compound  space group  functional  remark  transverse speed of sound in a polycrystal [km/s]  elastic Debye temperature [K]
Cu$_{4}$In$_{2}$SnBi  Pmm2  DFT-r2SCAN  -  2.003  249.7
Cu$_{2}$ZnSiSSe$_{3}$  Cm  DFT-PBEsol  -  2.495  307.1
Ca$_{3}$MgO$_{12}$  C2  MACE-MPA-0+D3(BJ) (machine-learned potential)  -  3.478  512.6
ordered Cd$_{0.5}$Mg$_{0.125}$Hg$_{0.125}$Zn$_{0.25}$Te  Imm2  PET-OMAD-S+D3(BJ) (machine-learned potential)  -  1.547  164.4
Cd$_{4}$Zn$_{2}$SeS$_{3}$Te$_{2}$  Cm  MACE-MPA-0 (machine-learned potential)  -  1.675  184.1
Rb$_{2}$SnZn$_{2}$Te$_{4}$  C2/m  DFT-PBEsol  -  1.601  165.1
Y$_{3}$PdPtCd$_{4}$  Cm  PET-OMAD-S (machine-learned potential)  -  1.795  213.8
LiBaBiI$_{3}$Cl$_{3}$  P1  DFT-PBEsol  -  1.215  125.7
Ir$_{2}$Co$_{8}$NiPt  C2  MACE-MPA-0 (machine-learned potential)  -  2.992  431.5
MnIr$_{4}$  I4/m  DFT-r2SCAN  not the ground state  3.063  419.2
Zr$_{2}$TiIr$_{2}$RhIn$_{3}$  Amm2  PET-MAD-S 1.6 (machine-learned potential)  -  2.287  290.2
ordered In$_{0.5}$Ga$_{0.5}$BAs$_{2}$  P1  DFT-PBEsol  doubtful: it relaxed to a cell whose proportions differ from the given one's by over 8%  3.184  395.9
K$_{3}$AgAu$_{2}$As$_{2}$  C2/m  PET-OMat-S (machine-learned potential)  -  1.208  130.9
ordered TiV$_{2}$Mo$_{0.5}$W$_{0.5}$Si$_{2}$  Cm  PET-OMAD-S (machine-learned potential)  -  2.666  373.6
Fe$_{12}$ZnInGe$_{2}$  I4/mmm  SevenNet-l3i5 (machine-learned potential)  -  2.397  346.8
Ta$_{4}$IrRhNi$_{16}$  P-1  MACE-MPA-0 (machine-learned potential)  -  2.726  392.8
BeCdHg$_{2}$Te$_{4}$  I-4  MACE-MPA-0 (machine-learned potential)  -  1.528  159.0
NiPt3Pd8Tl4  I4/mmm  MACE-MPA-0 (machine-learned potential)  -  1.662  216.3
TaNb2Mo13  P4/mmm  MACE-MPA-0 (machine-learned potential)  -  3.198  423.2
Ru$_{4}$NiAl$_{3}$Ge$_{2}$  C2/m  PET-OMat-S (machine-learned potential)  -  3.321  464.7
Sc$_{6}$CuAuAl$_{4}$  I4/mmm  DFT-HSE06  -  3.271  405.3
Sc$_{10}$SbAs$_{7}$Se$_{2}$  Pm  PET-OMAD-S (machine-learned potential)  -  3.188  386.0
Zr$_{5}$TaRu$_{8}$AlGa  P2/m  PET-OMat-S (machine-learned potential)  -  2.995  392.4
Fe$_{2}$Se$_{2}$S  C2  SevenNet-0 (machine-learned potential)  doubtful: it relaxed to a cell whose proportions differ from the given one's by over 8%  2.143  285.1